{"formula": "tetragonal TiNb2Ni3", "sg": "P4/mmm, no. 123", "xc": "HSE12s", "remark": "doubtful: it relaxed to a cell whose proportions differ from the given one's by over 8%", "average volume per atom [A^3/atom]": 13.7}
{"formula": "monoclinic Pb4Se3Te", "sg": "C2/m, no. 12", "xc": "r2SCAN", "highest Γ-point phonon frequency of the simulation cell [cm⁻¹]": 134.1}
{"formula": "trigonal BaMgAg2V2O8", "sg": "P-3, no. 147", "case": "+2.25% strain along [1-100], no Poisson relaxation", "xc": "r2SCAN", "remark": "without LO-TO splitting", "top zone-centre optical mode [cm⁻¹]": 873}
{"formula": "monoclinic SrCd5O6", "sg": "C2/m, no. 12", "xc": "r2SCAN+rVV10", "average volume per atom [A^3/atom]": 13.5}
{"formula": "monoclinic HfZrO4", "sg": "P2_1/c, no. 14", "xc": "PBEsol", "softest optical mode frequency at q = 0 (negative if unstable) [cm⁻¹]": 87.46, "average lattice thermal conductivity at 300 K [W/m·K]": 13.99, "Tr(κL)/3 at 300 K with zero isotopic mass variance [W/m·K]": 14.10}
{"formula": "tetragonal Cs4GaBr5", "sg": "I4, no. 79", "xc": "HSE06", "calculated lowest direct band-gap energy E_dir [eV]": 4.676}
{"formula": "tetragonal NbTi3C2N2", "sg": "I4/mmm, no. 139", "case": "cell parameters taken from HfTi3C2N2", "xc": "r2SCAN+D3(BJ)", "mean density of states in a window of roughly ±0.2 eV centred on EF [states/eV per atom]": 0.348}
{"formula": "rhombohedral SnGe2C", "sg": "R3m, no. 160", "case": "biaxially strained by +2% in the (0001) plane, cell otherwise fixed", "xc": "r2SCAN+SOC", "mean density of states in a window of roughly ±0.2 eV centred on EF [states/eV per atom]": 0.049}
{"formula": "Ir4PdAuZn6", "sg": "I4/mmm", "case": "-1% uniaxial strain along [001]", "xc": "HSEsol", "calculated Eg [eV]": 0.00}
{"formula": "trigonal BaRhO6I", "sg": "P312, no. 149", "xc": "PBEsol", "remark": "without LO-TO splitting", "top zone-centre optical mode [cm⁻¹]": 648}
{"formula": "LiScTe2", "sg": "P-3m1", "xc": "PBEsol", "formation energy per atom [eV per atom]": -1.21}
{"formula": "rhombohedral Ga3AlPAs3", "sg": "R3m, no. 160", "xc": "HSE06", "average volume per atom [A^3/atom]": 22.3}
{"formula": "rhombohedral CdIn4Sb4S", "sg": "R3m, no. 160", "xc": "r2SCAN", "formation energy per atom [eV per atom]": -0.32}
{"formula": "orthorhombic W2Mo3", "sg": "Fmmm, no. 69", "xc": "GAM", "average volume per atom [A^3/atom]": 15.8}
{"formula": "triclinic K2SnSe3", "sg": "P-1, no. 2", "xc": "r2SCAN", "average volume per atom [A^3/atom]": 33.9}
{"formula": "tetragonal Ba2SbZnN", "sg": "P4/mmm, no. 123", "xc": "SevenNet-l3i5 (machine-learned potential)", "Hill shear modulus [GPa]": 15.83, "VRH Young's modulus [GPa]": 41.48, "second-order elastic constant C11 [GPa]": 62.04, "second-order elastic constant C12 [GPa]": 10.60, "second-order elastic constant C13 [GPa]": 23.17, "second-order elastic constant C33 [GPa]": 107.5}